At the r2SCAN+rVV10 level, a Hf atom (in C6H18HfN3; bonded to 3 N, and to 3 O of the surface) of the adsorbed product of the step Hf(NMe2)4 → Hf(NMe2)3* + NMe2* on bare m-HfO₂(1̄11) surface (coverage 0.76 × 10¹⁴ cm⁻²) (remark: the product may have lower forms) shows a Hf-N bond length (min) of 2.03 Å, a length of the longest hafnium–nitrogen bond of 2.20 Å, a min. Hf-O bond length (to surface) of 1.97 Å, a longest Hf–O bond length to the surface of 2.37 Å and a vertical distance above the highest heavy atom of the adsorbate-free surface of 1.1 Å.